First-principles data

## monoclinic ZrO$_{2}$, Si-H pair ($\mathrm{Si_{Zr}}$–$\mathrm{H_{i}}$), charge -1
DFT (r2SCAN) results
Zr Bader charge (one atom, 3.6 Å from the defect center): 2.65 e
O Bader charge (one atom, 3.7 Å from the defect center): -1.29 e
O Bader charge (one atom, 3.8 Å from the defect center): -1.36 e
O Bader charge (one atom, 4.4 Å from the defect center): -1.30 e